Crystal & Symmetry & Case & Functional & Result \\
\hline
hexagonal SrCdBiH (strontium cadmium bismuth hydride) & P63mc & element: Sr & PET-OMAD, harmonic, on a structure that the potential relaxed and DFT didn't & frequency of the softest zone-centre optic mode with a machine-learning interatomic potential (negative when imaginary) 38 cm^-1; MLIP highest zone-center phonon frequency without the non-analytical correction 1220 cm^-1; phonon ω_min over cell-doubling q (ML potential, < 0 if imaginary) 26 cm^-1; MLIP minimum phonon frequency ω_min (negative if imaginary, otherwise 0) 0 cm^-1; highest phonon frequency from a machine-learned interatomic potential 1220 cm^-1; average vibrational frequency calculated with a machine-learned force field 241 cm^-1 \\
Tl2MoO4 & Fd-3m & - & a learned potential, harmonic, on a structure that the potential relaxed and DFT didn't & frequency of the softest zone-centre optic mode with a machine-learning interatomic potential (negative when imaginary) -5 cm^-1; MLIP highest zone-center phonon frequency without the non-analytical correction 885 cm^-1; phonon ω_min over cell-doubling q (ML potential, < 0 if imaginary) -9 cm^-1; MLIP minimum phonon frequency ω_min (negative if imaginary, otherwise 0) -14 cm^-1; highest phonon frequency from a machine-learned interatomic potential 886 cm^-1 \\
KC2N3 & Cmcm & - & a learned potential, harmonic, on a structure that the potential relaxed and DFT didn't & frequency of the softest zone-centre optic mode with a machine-learning interatomic potential (negative when imaginary) 44 cm^-1; MLIP highest zone-center phonon frequency without the non-analytical correction 1615 cm^-1; phonon ω_min over cell-doubling q (ML potential, < 0 if imaginary) 10 cm^-1; MLIP minimum phonon frequency ω_min (negative if imaginary, otherwise 0) -23 cm^-1; highest phonon frequency from a machine-learned interatomic potential 1615 cm^-1 \\
tetragonal KSrTaO4 (potassium strontium tantalum oxide) & I4mm & - & a learned potential, harmonic, on a structure that the potential relaxed and DFT didn't & frequency of the softest zone-centre optic mode with a machine-learning interatomic potential (negative when imaginary) 85 cm^-1; MLIP highest zone-center phonon frequency without the non-analytical correction 710 cm^-1; phonon ω_min over cell-doubling q (ML potential, < 0 if imaginary) 39 cm^-1; MLIP minimum phonon frequency ω_min (negative if imaginary, otherwise 0) 0 cm^-1; highest phonon frequency from a machine-learned interatomic potential 928 cm^-1; average vibrational frequency calculated with a machine-learned force field 297 cm^-1 \\